Within TASK, V_Si + H near the SiO2/4H-SiC interface (polar faces) (d = 0.7 Å into 4H-SiC, interface 1: SiO2/Si-face 4H-SiC(0001)) (remark: one site in one model; a broken-symmetry spin state; the same calculation in HSE06 missed its lab check) is found to have a transition level above valence band of 4H-SiC (-1/-2) of 1.51 eV.